Calculated properties

crystal; symmetry; system; method; remark; result; lab value
ordered InTe₀.₃₇₅Se₀.₃₇₅S₀.₂₅; -; freestanding sheet; GAM; -; ionization potential 5.65 eV; -
orthorhombic CrAsSe; Pca2₁; neutral Se antisite on the Cr site (SeCr), 24 atoms/cell; MN12-SX; -; "theoretical maximum bandgap in the neighbourhood of the Fermi energy 0.816 eV; theoretical occupied-unoccupied gap 0.000 eV; total spin moment ms of the cell 20 μ_B; largest atomic spin magnetic moment 3.343 μ_B"; -
monoclinic ordered Sb₈Te₀.₅Se₂.₅; P2/m; -; PET-OMAD-S (machine-learned potential); doubtful: it includes the strain energy of another functional's geometry; excess enthalpy over a mechanical mixture of R-3m Sb₈Te₃ and R-3m Sb₈Se₃ 5.727 meV atom⁻¹; -
trigonal PbSn₂S₃ (11-20); P-3m1; 4.1 Å thin film; TASK; -; ionization potential 4.96 eV; -
tetragonal LaScGa₂; P4/mmm; substitutional Hf on the La site (HfLa), 1 in every 8 substituted; MS-B86bl; doubtful: it includes the strain energy of another functional's geometry; energy of substitution 1.40 eV; -
cubic Y₃Al; Pm-3m; -; r2SCAN+rVV10; -; "DOS near EF (about ±0.2 eV) 1.171 states/eV per atom; ⟨vF⟩ 3.154 10⁵ m/s"; -
monoclinic FeCo₈; C2/m; -; PET-OMat-S (machine-learned potential); -; volume 11.0 Å3/atom; -
tetragonal CrNi₅ (110); P4/mmm; 6.9 Å thin film; optB86b-vdW; doubtful; electron work function 5.00 eV; -
monoclinic Bi₅SbS₄Te₅; Cm; -; rVV10; -; hole effective mass (harmonic mean over directions) 0.126 m₀; -
W2RuSe4; P-1; (001) surface, 13.4 Å film; HSE; -; theoretical smallest valence-to-conduction band gap at the same k-point 1.070 eV; -
cubic Fe₃Ge; Pm-3m; substitutional Be on the Fe site (BeFe), 1 in every 24 substituted; r2SCAN+rVV10; -; "DOS near EF (about ±0.4 eV) 0.497 states/eV per atom; DOS spin polarization near EF -11.50 %; largest atomic spin magnetic moment 2.811 μ_B"; -
orthorhombic ordered Ge₀.₅₆₂₅Si₀.₄₃₇₅; Pmm2; neutral Ge-site vacancy (VGe) (site 6 of 9), 32-atom host supercell, Ge-rich regime; HSE; doubtful: it includes the strain energy of another functional's geometry; ΔEf 3.12 eV; -
monoclinic ordered In₀.₂Al₀.₈P₀.₆Sb₀.₄; Cm; substitutional As on the P site (AsP) (site 3 of 3), 1 in every 9 substituted; HSE; doubtful: it includes the strain energy of another functional's geometry; energy of substitution 0.08 eV; -
tetragonal Y₂PtAg; P4/mmm; substitutional Fe on the Pt site (FePt), 1 in every 8 substituted; r²SCAN; -; "length of lattice vector a 3.540 Å; c-axis lattice parameter 7.160 Å; mean dopant-site bond length (CN = 8) 3.022 Å; volume change per atom -0.058 %"; -
delafossite YCuO2; R-3m; -; DD-RSH-CAM; -; "theoretical maximum bandgap in the neighbourhood of the Fermi energy 5.097 eV; theoretical occupied-unoccupied gap 5.097 eV"; YCuO2 (phase not stated): optical gap = 3.5 eV
rhombohedral MnCr₂GeSe₆; R3; neutral Cr-site vacancy (VCr) (site 2 of 2), 30 atoms/cell; LDA; -; "DOS near EF (about ±0.4 eV) 0.429 states/eV per atom; DOS spin polarization near EF 41.93 %; total spin moment ms of the cell 23.43 μ_B; largest atomic spin magnetic moment 3.885 μ_B"; -
Mn6Co6WGe5; P-62m; far pair; AM05; doubtful: the cell, or its vacuum, may be too small for this result; total spin moment ms of the cell 29.25 μ_B; -
monoclinic arsenic selenide (As₂Se₃); C2/m; substitutional C on the As site (CAs) (3-fold site), 1 in every 12 substituted; GGA-PBEsol; doubtful: it includes the strain energy of another functional's geometry; energy of substitution 3.45 eV; -
tetragonal YRhPO (100); P4/nmm; 11.7 Å thin film; GGA-PBEsol; -; DOS near EF (about ±0.2 eV) 0.235 states/eV per atom; -
Y4AlS3; Cmmm; In substituting for Al, 1 in 4; PET-OMat-S (machine-learned potential); -; energy of substitution 0.02 eV; -
tetragonal BaAgGa₃; I4mm; -; HSEsol; -; theoretical VBM–CBM gap 0.00 eV; -
Y3ScAg2; P4/mmm; (101) surface, 6.8 Å film; r2SCAN+D3(BJ)-ATM; -; surface energy σ 1.27 J m⁻²; -
monoclinic In₂Se₅; C2/m; -; r2SCAN+D3(BJ); -; hole effective mass (harmonic mean over directions) 1.020 m₀; -
monoclinic Be₄Si₃CN₈; C2; -; SG4; -; volume 7.7 Å3/atom; -
tetragonal germanium disulfide (GeS₂); P4₂/nmc; substitutional Si on the Ge site (SiGe), 1 in every 8 substituted; r2SCAN+rVV10; -; "theoretical maximum bandgap in the neighbourhood of the Fermi energy 1.553 eV; theoretical occupied-unoccupied gap 1.553 eV"; undoped GeS2 (amorphous): optical gap = 3.2 eV (298 K, approximate)
beta-Zn2V2O7; C2/m; -; HSE; -; "onset of the high-absorption region (α ≥ 10/μm) 3.716 eV; 589 nm reflectivity 15.41 %; refractive index n (λ = 589 nm) 2.293; extinction coefficient k at 589 nm 0.000; refractive index n (λ = 193 nm) 2.357; extinction coefficient k at 193 nm 1.206"; -
tetragonal Ti₂VO₆; P4₂/mnm; neutral interstitial H (Hᵢ), 36 atoms/cell; PBEsol+SOC; -; "total spin moment ms of the cell 4.999 μ_B; largest atomic spin magnetic moment 1.014 μ_B; maximum absolute site-resolved orbital moment m_orb 0.030 μ_B"; -
monoclinic V₆Mo₂Mn (010); C2/m; 4.3 Å thin film; HSE; doubtful: it includes the strain energy of another functional's geometry; surface energy σ 3.04 J m⁻²; -
monoclinic Hf₂Zr₂SnS₁₀; C2/m; freestanding sheet, 1 ML; rVV10; -; theoretical smallest valence-to-conduction band gap at the same k-point 1.413 eV; -
trigonal Zr₂TiS₆; P-3m1; neutral S-site vacancy (VS) (site 2 of 3), 36-site supercell, all Δμ = 0 relative to the elemental phases; BEEF-vdW; doubtful: it includes the strain energy of another functional's geometry; ΔEf 3.37 eV; -
tetragonal Ti₂FeCoSb₂; I-42d; -; MS1; -; "DOS near EF (about ±0.4 eV) 0.319 states/eV per atom; DOS spin polarization near EF -81.15 %; largest atomic spin magnetic moment 1.508 μ_B"; -
MoSSe; Pmmn; sheet, 4 layers; r2SCAN+D3(BJ); -; cleavage energy Ecl 0.47 J m⁻²; -